Simulation summary

formula  space group  system  functional  E_form [eV atom⁻¹]
Na4LiF5  P3m1  -  r2SCAN+U  -3.0
AlGe3N5  P6_3/m  -  DFT-r2SCAN  -0.4
Nd4CuMn3P3O4Te  P4/nmm  -  DFT-r2SCAN  -2.1
Zn2GeN2  P2_1  -  DFT-r2SCAN  -0.2
BaFeZnP2  P4/nmm  -  DFT-r2SCAN  -0.8
Al2HfTe5  C2/m  -  r2SCAN+rVV10  -0.7
Zn3Al2Si3P8  I-43m  -  LAK  -0.5
Zr2AlSb2  Pmm2  non-spin-polarized  r2SCAN+rVV10  -0.7
Ti3MoAl2  P-3m1  -  DFT-r2SCAN  -0.4
GeSiSe4  P2_1/c  -  DFT-r2SCAN  -0.4
Na3Os5Pb2  P-3m1  -  DFT-r2SCAN  0.0
ZrGaSi2  Cmcm  -  DFT-r2SCAN  -0.5
Cu4PdAl5O10  R-3m  -  DFT-r2SCAN  -2.3
CuIn2Si2N5  C2  -  DFT-r2SCAN  -0.5
Fe4N3  P-43m  -  DFT-r2SCAN  0.1
Ti3BC2  Cmcm  -  DFT-r2SCAN  -1.0
Nb2HgZn2Al2Si2  Amm2  -  DFT-r2SCAN  -0.3
Nd2Zr3N3  P4/nmm  -  DFT-r2SCAN  -1.4
KAlGe  Pnma  -  HSEsol  -0.1
AlV2O4  Imma  -  r2SCAN+U  -2.6
NiAl2ZrN4  C2/m  -  DFT-r2SCAN  -1.2
MgFeIn4O8  P222_1  -  r2SCAN+U  -2.0
La3TiO6  P2_1/c  -  r2SCAN+U  -3.6
SrMnO2  Pmmn  -  DFT-r2SCAN  -2.4